{"formula": "ScPt2In (110) surface", "sg": "Fm-3m", "case": "4.6 Å film", "xc": "r²SCAN+SOC", "theoretical band gap [eV]": 0.00}
{"formula": "Sc4Ag2InAl (10-10) surface", "sg": "R-3m", "case": "7.0 Å film", "xc": "r²SCAN+D3(BJ)-ATM", "remark": "doubtful: it includes the strain energy of another functional's geometry", "surface energy [J/m²]": 1.59}
{"formula": "Ti6PtAu", "sg": "Pm-3", "xc": "AM05", "density of states within about 0.4 eV of the Fermi level [states/eV per atom]": 1.192}
{"formula": "MnNb2S4Se2", "sg": "P3m1", "case": "Hf substituting for Nb (site 2 of 2), 1 in 8", "xc": "hybrid DFT (HSE06)", "remark": "not the ground state", "net spin moment of the cell [μB]": 18.43, "largest spin moment on one atom [μB]": 3.814}
{"formula": "In2TeSe", "sg": "Cm", "case": "2D form, 1 layer", "xc": "r²SCAN+D4", "cleavage energy [J/m²]": 0.27}
{"formula": "Yb2AgAuIn4", "sg": "Amm2", "xc": "PET-OMat-S (machine-learned potential)", "transverse speed of sound in a polycrystal [km/s]": 1.483, "elastic Debye temperature [K]": 174.6}
{"formula": "PdCu3", "case": "(100) surface slab, about 7 Å thick, with Cd for the outermost Cu", "xc": "hybrid DFT (HSE06)", "density of states within about 0.2 eV of the Fermi level [states/eV per atom]": 0.306}
{"formula": "CaMgIn", "sg": "P4/nmm", "xc": "r²SCAN+SOC", "volume [Å³ per atom]": 27.9}
{"formula": "Sn2Ge2Si3", "sg": "Cm", "case": "B substituting for Si (site 4 of 6), 1 in 18", "xc": "DFT (PBEsol)", "remark": "doubtful: it relaxed to a cell whose proportions differ from the given one's by over 8%", "substitution energy [eV]": 1.14}
{"formula": "pyrite-type SiN2", "case": "Ru_Si, 1 in 16", "xc": "r²SCAN+rVV10", "remark": "doubtful: the run may have ended in a false, metastable or unconverged electronic or spin state", "theoretical gap between filled and empty levels [eV]": 0.000}
{"formula": "MoCuAl10", "sg": "P-1", "xc": "DFT (LDA)", "density of states within about 0.4 eV of the Fermi level [states/eV per atom]": 0.496}
{"formula": "Y4SnC2Bi (11-20) surface", "sg": "P-6m2", "case": "7.2 Å film", "xc": "HISS", "density of states within about 0.2 eV of the Fermi level [states/eV per atom]": 0.265}
{"formula": "PtCuGa4", "sg": "P4/mmm", "xc": "DFT (PBEsol)", "bulk modulus [GPa]": 109}
{"formula": "Ta5MoN6", "sg": "P31m", "case": "As_N (next to 5 Ta), 1 in 18", "xc": "hybrid DFT (HSE06)", "substitution energy [eV]": 6.13}
{"formula": "La6ZnIn5 (010) surface", "sg": "Cmmm", "case": "16.4 Å film", "xc": "AM05", "remark": "doubtful: the cells may differ in a second way, such as a distortion that only some of them made, so their differences needn't come from the stated change", "work function [eV]": 2.39}
{"formula": "Sr5Ca", "sg": "Pmmn", "case": "Ti_Ca, 1 in 4", "xc": "r²SCAN0", "largest spin moment on one atom [μB]": 1.958}
{"formula": "Ga5AlAs6", "sg": "P31m", "case": "neutral Vac_Ga (site 1 of 2), 36-atom cell, from the pure elements", "xc": "DFT (PBEsol)", "formation energy [eV]": 3.19}
{"formula": "HfZrVS6", "sg": "R3", "case": "neutral Va_Hf, 36-atom cell", "xc": "r²SCAN+D3(BJ)", "mean outward shift of the defect site's first shell of neighbours [Å]": 0.030, "largest shift of a host atom [Å]": 0.287}
{"formula": "LuSi2TaO8", "sg": "I-4m2", "case": "neutral Vac_O (site 1 of 2), 36-atom cell", "xc": "hybrid DFT (HSE06)", "largest shift of a host atom [Å]": 0.173}
{"formula": "Cd2Hg2STe3 (11-20) surface", "sg": "R3m", "case": "6.7 Å film", "xc": "DFT (r2SCAN)", "ionization potential [eV]": 5.44}
{"formula": "cadmium sulfide (CdS)", "sg": "R3m", "case": "(11-20) surface, 8.2 Å film", "xc": "PET-OMAD-S+D3(BJ) (machine-learned potential)", "surface energy [J/m²]": 0.62}
{"formula": "MgZnSn3O8", "sg": "Cm", "case": "neutral Vac_Sn (site 1 of 2), 26-atom cell", "xc": "DFT (r2SCAN)", "remark": "doubtful", "theoretical widest gap near the Fermi level [eV]": 1.949}
{"formula": "Pt5GaAs", "sg": "P4/mmm", "case": "neutral H_i, 28-atom cell, from the pure elements", "xc": "r²SCAN+SOC", "formation energy [eV]": 2.23}
{"formula": "ScNaV2O7", "sg": "C2", "xc": "hybrid DFT (HSE06)", "volume [Å³ per atom]": 13.7}
{"formula": "Ca2Ni3O8 (110) surface", "sg": "C2/m", "case": "10.0 Å film", "xc": "r²SCAN+rVV10", "theoretical smallest direct gap [eV]": 0.537}
{"formula": "TiNb2Mo3 (110) surface", "sg": "P4/mmm", "case": "9.0 Å film", "xc": "r²SCAN+SOC", "remark": "doubtful: it includes the strain energy of another functional's geometry", "surface energy [J/m²]": 2.51}
{"formula": "Zr2Se (11-20) surface", "sg": "P63/mmc", "case": "3.5 Å film", "xc": "hybrid DFT (HSE06)", "remark": "doubtful", "electron affinity [eV]": 4.03}
{"formula": "sodalite-type Mg4P6N12S", "case": "Sb_Mg, 1 in 8", "xc": "DFT (PBEsol)", "net spin moment of the cell [μB]": 1, "largest spin moment on one atom [μB]": 0.263}
{"formula": "zirconium monotelluride (ZrTe)", "case": "2D form", "xc": "DFT (r2SCAN)", "work function [eV]": 3.71}
{"formula": "Mn3Sb2", "sg": "R-3m", "xc": "DFT (PBEsol)", "bulk modulus [GPa]": 128}
{"formula": "Au8InSn2 (001) surface", "sg": "C2/m", "case": "6.4 Å film", "xc": "hybrid DFT (HSE06)", "remark": "doubtful: it includes the strain energy of another functional's geometry", "surface energy [J/m²]": 0.58}
{"formula": "BaPdO3", "sg": "C2/m", "case": "(110) surface, 9.7 Å film", "xc": "DFT (PBEsol)", "theoretical smallest direct gap [eV]": 1.647}